Calculations on TaNbCo6 intermetallic in P4/mmm, tetragonal (m/n superlattice, m = 1, n = 1) with DFT (r2SCAN) yield a volume of 11.7 Å³/atom. With DFT (r2SCAN), we obtain for Pd3In intermetallic in Pm-3m, cubic a lattice constant a of 3.999 Å, a density of 11.27 g/cm³, a mean distance to the nearest neighbour of 2.828 Å and a mean distance from In to its 12 nearest neighbours of 2.828 Å. With PET-OMat-S (machine-learned potential), we obtain for CaLaCu2Si4 in Amm2 a volume of 18.3 Å³/atom. Calculations on ZrSnSi2O8 in I-4 (1 + 1 superlattice) with hybrid DFT (HSE06) yield a median energy of the optical transitions of 11.63 eV. Calculations on Fe2Mn2Sc4Si3Ge in Pm, monoclinic (m/n superlattice, m = 2, n = 2) with DFT (PBEsol) yield a formation energy of -0.66 eV/atom. With DFT (r2SCAN), we obtain for cesium lutetium scandium telluride (Cs2LuScTe4) in R-3m, rhombohedral (m/n superlattice, m = 1, n = 1) a formation energy of -1.53 eV/atom. With PET-OMAD-S (machine-learned potential), we obtain for Y3ZrIr4 intermetallic in P4/mmm, tetragonal a bulk modulus of 145 GPa. With DFT (LDA), we obtain for Rh2Ca2SiGeN2 in P4mm, tetragonal (m/n superlattice, m = 1, n = 1) a formation energy of -1.05 eV/atom.